First-principles data

Compound; Theory; Remark; log10(k_des/s⁻¹) at 200 °C; log10(k_des/s⁻¹) at 300 °C; log10(k_des/s⁻¹) at 400 °C
HCOOH/Ru(0001); detailed balance with unit sticking on optB88-vdW//rev-vdW-DF2; the same calculation in rev-vdW-DF2 missed its lab check on binding energies; 7.7; 9.2; 10.2
TiBr4(ads) on Si-terminated TiSi2(111), C54 phase; detailed balance with unit sticking on r²SCAN+rVV10//rev-vdW-DF2; "the same calculation in rev-vdW-DF2 missed its lab check on binding energies; some starts fell apart, so it may be short-lived"; 7.2; 8.9; 10.0